C7H16N2O4 (space group P21, monoclinic)
functional: r2SCAN+rVV10
mean electron effective mass: 4.60 electron masses

IrMgAgF6 (space group P-31c, trigonal)
functional: r2SCAN
nearest neighbours (Mg–F): 2.00 Å
nearest neighbours (Ir–F): 2.02 Å
nearest neighbours (Ag–F): 2.45 Å

HfCoRbS3 (space group P21/m, monoclinic)
functional: r2SCAN
quadrupole coupling size (Co): 20.3 MHz
highest NQR line (Co): 4.31 MHz
field gradient Vzz (Hf): 4.05 ×10²¹ V/m²
field gradient's asymmetry (Hf): 0.89
quadrupole coupling size (Hf): 330 MHz
highest NQR line (Hf): 64.7 MHz

ReSr3H7 (space group P63/mmc, hexagonal)
functional: r2SCAN
formation energy: -0.52 eV per atom

TmNiSb (space group F-43m), 121Sb Mössbauer spectrum
functional: r2SCAN
isomer shift against InSb (Sb): 2.35 mm/s
quadrupole coupling (Sb): 0.00 mm/s

Au2V4CN (space group P-3m1, trigonal)
functional: r2SCAN
electrons per atom (filled shells, V 3d): 3.8
band centre from the Fermi level (filled shells, V 3d): -2.52 eV
electrons per atom (filled shells, Au 5d): 9.6
band centre from the Fermi level (filled shells, Au 5d): -4.95 eV
electrons per atom (filled shells, C 2p): 3.3
band centre from the Fermi level (filled shells, C 2p): -4.59 eV

Ga3Pt5 (space group Pbam, orthorhombic)
functional: r2SCAN
nearest neighbours (Pt–Ga): 2.54 Å

TiCeF7 (space group P21, monoclinic)
functional: r2SCAN+U
magnetisation: 0.083 T

Cs2VOF4·H2O (space group C2/c, monoclinic)
functional: r2SCAN+U
mean electron effective mass: 9.80 electron masses

Cu2TiS3 (space group Cc)
functional: HSE06
computed band gap: 1.36 eV

YCr3O9 (space group P1)
functional: r2SCAN+U
formation energy: -2.18 eV per atom

AlIrCa (space group Pbcm, orthorhombic)
functional: r2SCAN
states at Fermi level with spin-orbit coupling: 0.39 per eV per atom
cohesive energy with spin-orbit coupling: 4.72 eV/atom

Pt2PdCa3 (space group Cmmm, orthorhombic)
functional: r2SCAN
mean Bader basin volume (Ca): 12.8 Å³
mean Bader basin volume (Pd): 27.5 Å³
mean Bader basin volume (Pt): 30.1 Å³

MoInO4 (space group P-3m1, trigonal)
functional: r2SCAN+U
distance to the next valence band: 1.18 eV

AuCOCl (space group Cmcm, orthorhombic)
functional: r2SCAN+rVV10
nearest neighbours (C–O): 1.13 Å
nearest neighbours (Au–C): 1.91 Å
nearest neighbours (Au–Cl): 2.27 Å

Sc3As2P (space group P-3m1, trigonal)
functional: r2SCAN
shear modulus: 63.5 GPa
Young's modulus: 156 GPa
Poisson ratio: 0.23
density: 4.38 g/cm³
hydrostatic bulk modulus: 95.3 GPa
universal anisotropy index: 0.35

Sc5Hf2Zr5 (space group P-1)
functional: r2SCAN
field gradient Vzz (Hf): 7.55 ×10²¹ V/m²
field gradient's asymmetry (Hf): 0.31
quadrupole coupling size (Hf): 615 MHz
highest NQR line (Hf): 130 MHz

AuPt2W (space group P4/mmm, tetragonal)
functional: r2SCAN
mean Bader basin volume (W): 12.8 Å³
mean Bader basin volume (Pt): 16.9 Å³
mean Bader basin volume (Au): 17.1 Å³

AuCu2Zr2 (space group P4/mbm, tetragonal)
functional: r2SCAN
field gradient Vzz (Zr): -6.31 ×10²¹ V/m²
field gradient's asymmetry (Zr): 0.65
quadrupole coupling size (Zr): 26.8 MHz
highest NQR line (Zr): 7.52 MHz
field gradient Vzz (Cu): 2.30 ×10²¹ V/m²
field gradient's asymmetry (Cu): 0.59

SnPt2SrSb (space group P21/m, monoclinic)
functional: r2SCAN
mean Bader charge (Sr): 1.45 e
mean Bader charge (Pt): -1.15 e
mean Bader charge (Sn): 0.52 e
mean Bader charge (Sb): 0.35 e

In2CeCsI6 (space group R3, rhombohedral)
functional: HSE06
sizes of the largest moments within atomic spheres (Ce): 1.01 μB

C11H13N3O3 (space group P21, monoclinic)
functional: r2SCAN+rVV10
mean Bader charge (C): 0.24 e
mean Bader charge (H): 0.30 e
mean Bader charge (O): -1.11 e
mean Bader charge (N): -1.07 e

PdSi3P2 (space group P1)
functional: r2SCAN
bulk over shear modulus: 1.51
longitudinal sound speed: 7.35 km/s
transverse sound speed: 4.36 km/s
mean sound speed: 4.83 km/s
Debye temperature: 557 K
minimum lattice thermal conductivity: 1.3 W/(m K)

HfGeBr6 (space group C2/m, monoclinic)
functional: r2SCAN+rVV10
electrons per atom (filled shells, Hf 5d): 2.5
electrons per atom (filled shells, Ge 4s): 2.0
band centre from the valence band top (filled shells, Ge 4s): -6.34 eV
electrons per atom (filled shells, Ge 4p): 1.6
electrons per atom (filled shells, Br 4p): 5.3
band centre from the valence band top (filled shells, Br 4p): -2.34 eV

GaZn16Sc2 (space group R3m, rhombohedral)
functional: r2SCAN
interband ε2 (0.5 eV): 71
interband ε2 (0.75 eV): 65
interband ε2 (1 eV): 50
interband ε2 (1.25 eV): 34
interband ε2 (1.5 eV): 33
interband ε2 (2 eV): 30

strontium tantalum oxynitride (SrTaO2N) (space group Ama2, orthorhombic)
functional: r2SCAN shifted to the HSE06 gap
computed onset above band gap: 0.18 eV
onset of direct absorption at 10 per μm: 3.12 eV
direct absorption at 589 nm: 0.00 per μm
efficiency of an ideal solar cell 0.5 μm thick by direct absorption: 15.4 %

ZrSc3Rb3Se8 (space group R-3m, rhombohedral)
functional: r2SCAN + spin-orbit coupling
valence spin splitting: 0.00 meV
valence spin splitting coefficient α: 0.00 eV Å
conduction spin splitting: 0.00 meV
conduction spin splitting coefficient α: 0.00 eV Å

W5Ta (space group C2/m, monoclinic)
functional: r2SCAN
elastic constant (C46): 1.2 GPa

Au2Ag3Ba (space group P6/mmm, hexagonal)
functional: r2SCAN
interband ε2 (0.5 eV): 49
interband ε2 (0.75 eV): 24
interband ε2 (1 eV): 14
interband ε2 (1.25 eV): 12
interband ε2 (1.5 eV): 9.9
interband ε2 (2 eV): 9.0

GdPrRb2O4 (space group P-3m1, trigonal)
functional: r2SCAN
remark: 4f levels left out
energy above hull: 9 meV/atom
density: 5.99 g/cm³
net moment without the 4f moments of Pr: 0.00 μB per formula unit

PuTlH2Cl8 (space group P-1, triclinic)
functional: r2SCAN+rVV10
sizes of spin moments (with spin-orbit coupling, Pu): 2.95 μB
net spin moment (with spin-orbit coupling): 2.86 μB per formula unit

AlSeO4F (space group C2/c, monoclinic)
functional: r2SCAN
bulk over shear modulus: 1.70
longitudinal sound speed: 6.17 km/s
transverse sound speed: 3.54 km/s
mean sound speed: 3.94 km/s
Debye temperature: 512 K
minimum lattice thermal conductivity: 1.4 W/(m K)